DFT results

Compound  Functional  Remark  ΔE_rxn (species adsorbed separately) [eV]
step from cyclo[C(C(CH)(CH₃))CHCHC(CH₂)CHCH]* and O* (initial state) to cyclo[C(C(C)(CH₃))CHCHC(CH₂)CHCH]* and OH* (final state) on the Ru(101̄1) facet  r²SCAN+rVV10//rev-vdW-DF2  not checked against measurements  0.20
the reaction CHCCH* + O* → CHCC* + OH* on Mo(321)  optB88-vdW//rev-vdW-DF2  not checked against measurements  0.25